First-principles data

When the reaction O-H* + Ru(EtCp)2 → O-Ru(EtCp)* + EtCpH (Ru(EtCp)2 = bis(ethylcyclopentadienyl)ruthenium) at a full inhibitor layer of butyltrihydroxysilane (bound by Si(nBu)(OH)3 → SiC4H11O3* + H*; 2.8 per nm²) on SiOCH, modeled as methylated amorphous SiO2 with 2.8 Si-CH3 and 1.4 OH per nm² (supercell area of 1.45 nm²) is calculated with HSE06-D3(BJ)//r2SCAN+rVV10 (remark: not checked against measurements; a higher saddle may lie on the way; a lower path may exist; one patch of a glass that a learned potential made; the slab may have a lower form), the transition-state level, with the zero of energy at the separated reactants is 3.54 eV, the activation barrier relative to the adsorbed state is 4.36 eV and the ΔE_TS = E_TS(with inhibitor) − E_TS(without inhibitor), best site on each surface is 2.30 eV. We ran HSE06-D3(BJ)//r2SCAN+rVV10 on the reaction O-H* + MoO2Cl2 → O-MoO2Cl* + HCl at a full inhibitor layer of HCOOH (bound by HCOOH + OH* → CHO2* + H2O; 4.5 per nm²), less one molecule per cell, on amorphous Al2O3 with 7.2×10¹⁴ OH/cm² (supercell area of 1.11 nm²) (remark: not checked against measurements; an unconfirmed saddle; one patch of a glass that a learned potential made; the slab has a lower form) and found that its transition-state level, with the zero of energy at the separated reactants is 0.24 eV and its activation barrier relative to the adsorbed state is 1.19 eV. We ran HSE06-D3(BJ)//r2SCAN+rVV10 on the reaction [C5H8O2]H* + RuO4 → [C5H8O2]ORuO2(OH)* at a full inhibitor layer of pivalic acid (bound by tBuCOOH + NH2* → C5H9O2* + NH3; 3.4 per nm²) on NH2/NH-terminated amorphous Si3N4 (4.3 NH2/nm², 4.3 NH/nm²) (supercell area of 1.16 nm²) (remark: not checked against measurements; an unconfirmed saddle; its edge-sharing tetrahedra may be unusually reactive; one patch of a glass that a learned potential made; the slab has a lower form) and found that its transition-state level, with the zero of energy at the separated reactants is 0.83 eV. We ran optB88-vdW//r2SCAN+rVV10 on the reaction AlMe2(OiPr) → AlMe(OiPr)* + Me* (AlMe2(OiPr) = isopropoxodimethylaluminium) at a full inhibitor layer of acetylacetone (enol) (bound by Hacac → C5H7O2* + ½ H2; 2.7 per nm²) on W (110), bare (supercell area of 1.48 nm²) (remark: not checked against measurements; from a constrained structure, not a true saddle) and found that its transition-state level, with the zero of energy at the separated reactants is 0.52 eV, its activation barrier relative to the adsorbed state is 1.22 eV and its ΔE_TS = E_TS(with inhibitor) − E_TS(without inhibitor), best site on each surface is 3.06 eV.